Calculated properties

DFT-PBEsol predicts that ScRhH3 (space group Cmcm) has a ρ of 5.92 g cm⁻³ and a total DOS at the Fermi energy of 0.15 per eV per atom.
DFT (r2SCAN) gives LuCuS2 (space group P3m1) a ρ of 6.48 g cm⁻³, an E_compound − E_competing phases of -19 meV/atom and an E_coh per atom of 5.09 eV per atom.
BEEF-vdW gives RbNaH3 (space group Pm-3m) a ρ of 1.92 g cm⁻³ and a total DOS at the Fermi energy of 0.35 per eV per atom.
r²SCAN+rVV10 gives LaHgI5 (space group Pm) a ρ of 5.30 g cm⁻³, an E_compound − E_competing phases of 48 meV/atom and an E_coh per atom of 2.86 eV per atom.
DFT (r2SCAN) predicts that CsTaWN4 (space group P63) has a ρ of 6.10 g cm⁻³, an E_compound − E_competing phases of -9 meV/atom and an E_coh per atom of 5.99 eV per atom.
DFT (r2SCAN) gives Cs2Cu2SnS4 (space group Ibam) a ρ of 4.56 g cm⁻³, an E_compound − E_competing phases of 25 meV/atom and an E_coh per atom of 3.52 eV per atom.
r²SCAN+rVV10 predicts that Sr2PH (space group Fm-3m) has a ρ of 3.75 g cm⁻³ and an E_coh per atom of 3.39 eV per atom.
r²SCAN+rVV10 predicts that Li3GeSb3Te7 (space group R3) has a ρ of 5.69 g cm⁻³, an E_compound − E_competing phases of 18 meV/atom and an E_coh per atom of 2.93 eV per atom.